At the RPBE//rev-vdW-DF2 level, Ru(C6H6)(tmm) adsorbed on Ru(0001) precovered with 3.1 tmm per nm² (1.59 nm² cell, tmm: trimethylenemethane) (remark: the same calculation in rev-vdW-DF2 missed its lab check on clean surfaces; it binds differently on the clean surface) shows a change in E_ads with respect to the pristine surface (positive = less strongly bound) of 0.15 eV.